Compound	System	Theory	Remark	Result
hexagonal LaGa2(0001)/orthorhombic BiF3(100) junction	-	r2SCAN+rVV10	-	shortest nearest-neighbour distance across the interface 2.36 Å; dipole potential step across the interface -0.45 eV
a-Ge0.8Hf0.2O2/GaN	-	dielectric-dependent PBE0	a learned potential made the glass	calculated insulator bandgap E_g 6.555 eV
cubic Fe3O4(100)/cubic GeTe(100) junction	-	r2SCAN+rVV10	-	shortest nearest-neighbour distance across the interface 2.53 Å; dipole potential step across the interface -0.38 eV
B2 TbMg(100)/rhombohedral AgInO2(01-12) junction	-	r2SCAN+rVV10	-	shortest nearest-neighbour distance across the interface 2.01 Å; dipole potential step across the interface -1.45 eV
O interstitial at the 7-fold CoSi2(001)/Si(001) interface	1.69×10¹⁴ per cm²	DFT (r2SCAN)	another sort of site lies lower; a lone dopant may differ; an idealized interface; this method failed its lab check	electron Schottky barrier height 0.52 eV; Φ_Bp 0.25 eV
tetragonal SrNb4O6(001)/cubic CdTe(100) junction	-	r2SCAN+rVV10	-	shortest nearest-neighbour distance across the interface 2.55 Å; dipole potential step across the interface -2.34 eV
film of crystalline Ta3Ni on a-ZrO2, interfacial oxygen 2 nm⁻²	-	DFT (r2SCAN)	a learned potential made the glass	vacuum work function of the electrode cleaved from the insulator 4.326 eV; unrelaxed work of separation 3.909 J/m2
Ni(111) on fluorite-structured CeO2(111)	-	r2SCAN+rVV10	-	interface distance d_int 1.43 Å
film of crystalline W3Ta on a-ZrO2, interfacial oxygen 7 nm⁻²	-	DFT (r2SCAN)	a learned potential made the glass	vacuum work function of the electrode cleaved from the insulator 5.555 eV; unrelaxed work of separation 2.748 J/m2
Co(0001) on TaN(10−11) (ε-TaN type)	-	r2SCAN+rVV10	-	interface distance d_int 1.53 Å
C2/m TaAs2(20-1) on P42/mbc PdSe(100)	-	r2SCAN+rVV10 with HSE06 band edges	this method failed a lab check: a barrier's change between two metals on one substrate	Schottky barrier Φ_n 0.19 eV; Schottky barrier Φ_p 0.72 eV
H as an interstitial at the interface of TiN(001) on InP(001)	1.43×10¹⁴ per cm²	DFT (r2SCAN)	the Fermi level reaches a band edge; an idealized interface; this method failed its lab check on Si and Ge	n-type SBH modulation by the interfacial dopant, relative to the undoped contact 0.35 eV
a-B0.9Si0.1O1.55/4H-SiC	-	r2SCAN with hybrid band edges	a learned potential made the glass; this method failed a lab check: barrier for electrons	electron injection barrier 3.756 eV
YC2 on β-Ga2O3(001)	-	r2SCAN with HSE06 band edges	this method failed its lab check	Schottky barrier Φ_n 0.04 eV; Schottky barrier Φ_p 4.14 eV
α-CdP2(010)/cubic Sc2O3(100) junction	-	r2SCAN+rVV10 with HSE06 band edges	-	hole barrier from CdP2 into Sc2O3 3.12 eV; electron barrier from Sc2O3 into CdP2 -0.45 eV
Ir(111) on Si-ended X1 oxyorthosilicate-structured La2SiO5(010)	-	r2SCAN+rVV10 with HSE06 band edges	-	Schottky barrier Φ_n 2.93 eV
film of crystalline ZrAlC2 on a-Al2O3, interfacial oxygen 7 nm⁻²	-	DFT (r2SCAN)	a learned potential made the glass	vacuum work function of the electrode cleaved from the insulator 4.932 eV
substitutional O on the As site at the Pt(001)/GaAs(001) interface	0.78×10¹⁴ per cm²	DFT (r2SCAN)	an idealized interface; this method failed its lab check on Si and Ge	n-type SBH modulation by the interfacial dopant, relative to the undoped contact -0.11 eV
wurtz-stannite AgCd2GaS4(010)/trigonal CaMg2As2(10-11) junction	-	r2SCAN+rVV10	-	work of separation 0.70 J/m2; shortest nearest-neighbour distance across the interface 2.47 Å; dipole potential step across the interface 1.66 eV
Cr(110) on rock salt-structured KBr(110)	-	r2SCAN+rVV10 with HSE06 band edges	-	Schottky barrier Φ_n 1.68 eV
a-Si0.6Ti0.4O2/GaN	-	DFT (r2SCAN)	a learned potential made the glass	dielectric film density 2.410 g/cc; ε_inf (insulator) 2.713
junction between In0.375Ga0.625As0.5625Sb0.4375 and Al0.8125Ga0.1875As0.6875Sb0.3125, pseudomorphic on InP(001)	-	HSE06 + spin-orbit coupling	-	electron barrier from In0.375Ga0.625As0.5625Sb0.4375 into Al0.8125Ga0.1875As0.6875Sb0.3125 0.570 eV; hole barrier from In0.375Ga0.625As0.5625Sb0.4375 into Al0.8125Ga0.1875As0.6875Sb0.3125 0.530 eV; calculated band gap E_g of In0.375Ga0.625As0.5625Sb0.4375 0.423 eV; calculated band gap E_g of Al0.8125Ga0.1875As0.6875Sb0.3125 1.523 eV
trigonal Si3N4(10-10)/fluorite-type NiSi2(110) junction, which rearranged	-	r2SCAN+rVV10	this method missed its lab check	high-frequency relative permittivity ε_∞ of the film normal to the interface 4.07
MoSSe/MoS2 van der Waals heterostructure	-	HSE06 with r2SCAN's spin-orbit shift	-	calculated band gap E_g of MoS2 2.074 eV; calculated band gap E_g of MoSSe 1.938 eV